Within r²SCAN+rVV10, ZrO2:Al,F (P21/c monoclinic) with 6.25% cation-site Al and 3.12% anion-site F (stress-free, one quasi-random Zr30Al2O62F2 cell) is found to have a mean static permittivity (at fixed strain) of 19.4, a lowest principal static permittivity (at fixed strain) of 15.9, a middle principal static permittivity (at fixed strain) of 20.5 and a highest principal static permittivity (at fixed strain) of 21.8.

A substitutional boron atom occupying the germanium site at the (0001) stacking fault of type I3 (T2) in germanium (P63/mmc) (charge -1) was studied in PBEsol on rescaled r²SCAN geometries (VASP) (remark: not checked against measurements), where its segregation energy (on the site nearest the fault plane, negative if bound) equals -0.007 eV and its segregation energy (on the lowest site near the fault, negative if bound) equals -0.057 eV.

RuO4 adsorbed on Ru(10-15) with an O precoverage of 8.9 nm⁻² (1.35 nm² cell) was studied in RPBE//rev-vdW-DF2 (remark: the same calculation in rev-vdW-DF2 missed its lab check on clean surfaces; the layer rearranges into a higher form than its reference, and a lower one may exist; the search may have missed a lower arrangement of the layer), where its adsorption energy (negative if bound) equals -1.54 eV.

the reactant complex of the gas-phase abstraction Rh(acac)(cod) + OH → Rh(CH3C(O)CHC(CH2)O)(cod) + H2O (doublet; acac: acetylacetonate, cod: 1,5-cyclooctadiene) was studied in ωB97X-D3(BJ), where its C-H distance (bond that the reaction breaks) equals 1.10 Å, its C-H Mayer bond order (bond that the reaction breaks) equals 0.95, its O-H distance (bond that the reaction forms) equals 4.41 Å and its O-H Mayer bond order (bond that the reaction forms) equals 0.00.

Within r²SCAN+rVV10, Si2H6 adsorbed on amorphous SiO2 with 4.1 Si-CH3 per nm² (coverage 0.69 per nm², intact) (remark: one small patch, and a learned potential made the glass) is found to have a deformation energy of the surface of 0.00 eV, a deformation energy of the adsorbate of 0.01 eV, an interaction energy of the deformed adsorbate and surface of -0.42 eV and a nonlocal dispersion term of the adsorption energy of -0.29 eV.

Within LAK on r²SCAN geometries, an H atom (of a hydroxyl; nearest O at 0.978 and 2.14 Å; its O has In at 2.18 Å (which has 5 O), In at 2.30 Å (6 O), In at 2.63 Å (6 O)) at interstitial H (charge +1; as a hydroxyl; nearest metals Zn at 2.7 Å, In at 2.7 Å, In at 2.9 Å, Zn at 3.0 Å and In at 3.2 Å) in amorphous In-Zn oxide (In:Zn = 2:1) (remark: such values missed their lab check, which had only other elements; a learned potential made the glass) is found to have a quadrupole coupling C_Q of ²H of 0.259 MHz and a field-gradient asymmetry η of 0.02.

Within ωB97M-V//ωB97X-D3(BJ), gaseous Mo(NH2O)(OH)I2 (remark: the singlet is spin-contaminated, so the true gap may be twice this) is found to have an energy of the singlet relative to the triplet of 34.2 kJ/mol.

An O atom (neighbours In at 2.01 Å (which has 5 O), In at 2.05 Å (5 O), In at 2.25 Å (5 O); 2.59 Å from the defect) at an O vacancy (charge +1; the missing O was bonded to 3 In and 1 Ga; nearest metals Ga at 1.9 Å, In at 2.3 Å, In at 2.6 Å, In at 2.6 Å and Ga at 3.2 Å) in amorphous In-Ga-Zn oxide (In:Ga:Zn = 1:4:1) was studied in HSE06 on r²SCAN geometries (remark: not checked against measurements; a learned potential made the glass; this form is never the stable one in HSE06), where its isotropic ¹⁷O hyperfine coupling equals -44.4 MHz, its principal ¹⁷O hyperfine value (smallest in size) equals -32.3 MHz, its principal ¹⁷O hyperfine value (middle in size) equals -33.4 MHz and its principal ¹⁷O hyperfine value (largest in size) equals -67.6 MHz.

Within HSE06 ΔSCF on r²SCAN geometries, an O atom (neighbours Ga at 1.84 Å (which has 4 O), In at 2.18 Å (6 O), In at 2.20 Å (6 O), Zn at 2.21 Å (4 O)) in amorphous InGaZnO_x (In/Ga/Zn molar ratio 5/1/3) (defect-free, quenched sample 1) (remark: not checked against measurements; a learned potential made the glass) is found to have a core-level O 1s binding-energy shift (relative to its element's mean in the defect-free film) of 0.63 eV.

Within r²SCAN+rVV10, a shorted metal-ferroelectric-metal structure of Pca2_1 Hf0.5Zr0.5O2(001) with W(110) as top and bottom electrodes (8 cation planes thick, ordered alloy, bcc W strained to fit the film, abrupt single-domain model, polarization counted from cubic fluorite, with La in place of all the outermost cations and 1/2 O removed for each outermost cation at its top interface, polarized toward the top interface, at the interface that the polarization points toward) (remark: not checked against measurements; the film reconstructed here) is found to have an areal density of contacts from the film's O to the electrode's W of 3.8 per nm², a shortest length of contacts from the film's O to the electrode's W of 1.98 Å, a mean length of contacts from the film's O to the electrode's W of 2.01 Å, an areal density of contacts from the film's La to the electrode's W of 37.9 per nm², a shortest length of contacts from the film's La to the electrode's W of 3.13 Å and a mean length of contacts from the film's La to the electrode's W of 3.75 Å.

the reaction AlH(dmap)* → Al(dmap)* + H* on Cu(111) (dmap: 1-dimethylamino-2-propoxide) was studied in rev-vdW-DF2 (remark: this method puts whole depositions too far uphill), where its reaction energy (each species adsorbed separately) equals -0.14 eV.

the first transition state in the aqueous cleavage of the Si-O bond of Si(NH2)3-OSiH3 (a cluster model of silicon oxynitride) by HF (3 further explicit waters, etchant at 1 mol/L, associative path; at this point: Si-O forms and H transfer) was studied in ωB97M-V/SMD//B3LYP-D4, where its Si-O Wiberg bond order (bond to the leaving group) equals 0.65, its intrinsic atomic orbital charge on the central Si equals 1.78 e, its intrinsic atomic orbital charge on the leaving O equals -1.02 e and its Si-O Wiberg bond order (forming bond) equals 0.24.

Within HSE06+D3(BJ)//r²SCAN+rVV10, Sb_6 on monolayer h-BN (lowest form found, unreacted with the surface) (remark: the same calculation in r2SCAN+rVV10 missed its lab check) is found to have a binding energy per atom against isolated adatoms (positive if bound) of 2.19 eV, a binding energy per atom against free atoms (positive if bound) of 2.43 eV and an energy to split into adsorbed clusters of 4 and 2 atoms of 1.51 eV.

Within r²SCAN + Boltzmann transport with a constant mean free path, L12 Rh3V (r2SCAN structure) (remark: not checked against measurements) is found to have a transverse orbital magnetoresistance Δρ/ρ (averaged over three axes, with field times mean free path at 100 T nm) of 0.45 %, a transverse orbital magnetoresistance Δρ/ρ (averaged over three axes, with field times mean free path at 1000 T nm) of 23 %, a longitudinal orbital magnetoresistance Δρ/ρ (averaged over three axes, with field times mean free path at 100 T nm) of 0.070 % and a longitudinal orbital magnetoresistance Δρ/ρ (averaged over three axes, with field times mean free path at 1000 T nm) of 1.6 %.

Within DFT (r2SCAN), diffusion of interstitial O in palladium silicide (P-62m) (at the highest saddle for diffusion in three dimensions, O next to 1 Si and 1 Pd) is found to have a shortest O-Si distance of 1.63 Å, a shortest O-Pd distance of 2.08 Å and a distance of O from the nearest ideal Si site of 1.48 Å.

Sc-doped wurtzite AlN with Sc on 27.1% of cation sites (stress-free, one quasi-random Al35Sc13N48 cell) was studied in r²SCAN+rVV10 (remark: this method missed its lab check), where its electromechanical coupling kt² equals 16.3 %.

CaZrO3 crystallized in a perovskite lattice ((111) film at +2% biaxial strain, space group P21/c, pseudocubic axes a ≤ b ≤ c) was studied in r²SCAN+rVV10 (remark: this method missed its lab check; r2SCAN+rVV10 missed a lab check of how strain shifts anatase's soft mode), where its soft-mode frequency along a equals 177 cm-1, its soft-mode frequency along b equals 177 cm-1, its soft-mode frequency along c equals 88 cm-1, its soft-mode share of the ionic permittivity along a equals 0.14, its soft-mode share of the ionic permittivity along b equals 0.14 and its soft-mode share of the ionic permittivity along c equals 0.64.

the gas-phase reaction Pt(MeCp)HMe2 → Pt(MeCp)Me + CH4 was studied in CCSD(T)//PBE0-D3(BJ) (remark: not checked against measurements; a ground state's spin is unsure), where its reaction enthalpy at 298 K equals 96.0 kJ/mol.

the gas-phase reaction Ti(OMe)3(OEt) → Ti(OH)(OMe)3 + C2H4 was studied in transition-state theory on CCSD(T)//PBE0-D3(BJ) (remark: not checked against measurements), where its log10 of the high-pressure rate constant in s⁻¹ (200 °C) equals -16.0, its log10 of the high-pressure rate constant in s⁻¹ (300 °C) equals -10.7 and its log10 of the high-pressure rate constant in s⁻¹ (400 °C) equals -7.0.

the ligand redistribution In(CH3)3(g) + BCl3(g) → In(CH3)2Cl(g) + BCl2CH3(g) was studied in ωB97M-V//ωB97X-D3(BJ) (remark: not checked against measurements), where its activation enthalpy at 298 K (from separated reactants, singlet path) equals 15.5 kJ/mol.

Within LDA on r²SCAN+rVV10 geometries, a free-standing (001) film of 6 cation layers cut from polar orthorhombic (Pca21) ZrO2 (polar axis c, 1×2 cell, with 2 × (OH⁻ added on the positive face and H⁺ added on the negative face), doped with 1 Al for Zr and 1 interstitial H per 53 Å² cell, dopants in the outermost cation layer at the polarization's positive face) (remark: not checked against measurements) is found to have a solution energy (taking up corundum and H2O and giving off monoclinic ZrO2) of -0.889 eV per Al.

Zn on Si's site next to interstitial C in diamond cubic Si (Fd-3m) (charge -1, spin 1/2, about C2v symmetry, nucleus: Si with 4 Si at 2.37 to 2.46 Å, 3.84 Å from the atom with the most spin, mean of 2 alike) was studied in hybrid DFT (HSE06) (remark: a lower, rearranged state exists; the isotropic part lacks core polarization), where its isotropic ²⁹Si hyperfine coupling a equals 6.48 MHz and its axial ²⁹Si hyperfine coupling b (A∥ = a + 2b) equals 0.05 MHz.

Within ωB97M-V/C-PCM//B3LYP-D4, the aqueous cleavage of the Zn-O bond of Zn(OH)(H2O)2-OSn(OH)3 (a cluster model of an oxide of In, Ga, Zn or Sn, such as IGZO or ITO) by acid hydrolysis with H3O⁺ (3 further explicit waters, etchant at 1 mol/L, hydrolysis) (remark: this method missed its lab check; a structure keeps a stray imaginary mode; the metal has fewer neighbors than in many solids, so may react far more easily than its film; the metal may hold too few waters; ωB97M-V's barriers on metals are below measured ones; forms with a further bridge, which can be much lower, were left out) is found to have a Gibbs energy barrier at 25 °C (largest rise from the reactants or any minimum reached first) of 42.2 kJ/mol and a log10 of the Eyring rate per bond in s⁻¹ (25 °C, 1 mol/L of etchant) of 5.4.

Within DFT (r2SCAN), an O atom (bonded to 2 Ga and 1 Zn; 2.63 Å from the defect) at interstitial H (charge +1; as a hydroxyl; nearest metals Zn at 2.3 Å, In at 2.6 Å, In at 2.8 Å, Ga at 2.8 Å and Zn at 3.3 Å) in amorphous InGaZnO_x (In/Ga/Zn molar ratio 1/1/2) (remark: not checked against measurements; a learned potential made the glass; without the cell's charged background, about 0.2 eV higher per unit of positive charge; with the core hole its sign may differ) is found to have an initial-state O 1s binding-energy shift (relative to its element's mean in the defect-free film) of 0.51 eV and an initial-state O 1s binding-energy shift (relative to the same atom without the defect) of 0.13 eV.

the midpoint of the slip by 1/6[11-2] on (111) in a random fcc Cu0.917Au0.083 alloy (without segregation) was studied in DFT (r2SCAN) (remark: not checked against measurements), where its generalized stacking fault energy equals 163 mJ/m².

Within HSE06//r²SCAN+rVV10, the removal of one surface atom as SiCl4(g) on initially bare Si0.5Ge0.5(100), with buckled dimers (p(2×2)), after adsorbing 4.9 HCl per nm² (1.23 nm² cell) (remark: not checked against measurements; a rebuilt layer, which a real surface needn't reach; an upper bound; one random arrangement of the alloy) is found to have a removal energy (at the easiest site found, with any ligands taken from the surface) of 2.17 eV.

rutile TiO2 with 1 Dy for Ti and 1 Ta for Ti in 8 formula units (lowest arrangement found, stress-free, space group Cm, the ideal rutile cell's axes a ≤ b, single domain at 0 K and fixed strain) was studied in r²SCAN+rVV10 with PBEsol's Born charges and ε∞ (remark: this method missed its lab check; a very soft mode makes the permittivity uncertain along one axis; the cell is polar, so this may be a frozen ferroelectric's response; undoped rutile TiO2 comes out much too soft), where its mean static permittivity equals 186, its static permittivity along a equals 230, its static permittivity along b equals 230 and its static permittivity along c equals 99.7.

the gas-phase dissociative electron attachment e⁻ + RuCpEt(CO) → RuEt(CO) + Cp⁻ was studied in r²SCAN-D4//ωB97X-D3(BJ) (remark: not checked against measurements), where its thermochemical threshold energy at 0 K equals 2.29 eV.

thermal ALD of Mo on Mo(110) from MoBr4, then NH3, then H2 (doses: 10 Pa for 2 s then 100 Pa for 10 s then 100 Pa for 10 s, with 5 s purges) was studied in a mean-field microkinetic model on rev-vdW-DF2 (worse than guessing on published processes) (remark: this model missed its lab check; no growth of Mo, with solid Mo2N favoured; that may be false, as this functional puts deposition too far uphill), where its net Mo growth per cycle (400 °C) equals 0.055 atoms/nm².

One impact of a neutral 25 eV Cl atom on monoclinic-phase HfO2(-111) without adsorbates (incident along the normal, aimed at a point 0.1 Å from the highest Hf atom, on a line that passes 1.69 Å from O at the top and 0.10 Å from Hf 0.9 Å below the top, slab at 0 K, at the moment of the greatest force on the projectile) was studied in PBEsol on r²SCAN geometries (remark: not checked against measurements; one trajectory, not a mean), where its potential energy (relative to the slab at rest and the projectile far away) equals 19.74 eV.

A Ga atom (bonded to 4 O; 3.83 Å from the defect) at an O vacancy holding two H (charge 0; as two H on metals; the missing O was bonded to 2 In and 1 Ga; nearest metals Ga at 1.8 Å, In at 2.3 Å, Zn at 2.8 Å, In at 2.9 Å and Zn at 3.5 Å) in a-InGaZnO4 (cooling rate 270 K/ps) was studied in LAK on r²SCAN geometries (remark: such values missed their lab check; a learned potential made the glass; includes a lasting rearrangement of the glass), where its quadrupole coupling C_Q of ⁷¹Ga equals -18.0 MHz.

oxygen vacancy in amorphous In–Zn–O (In:Zn = 5:1) (174-atom sample no. 5) was studied in DD-PBE0 (remark: a learned potential made the glass; not checked against measurements; corrected for the glass's own relaxation), where its transition level below conduction band (+2/0, between each charge's most stable site) equals -0.31 eV.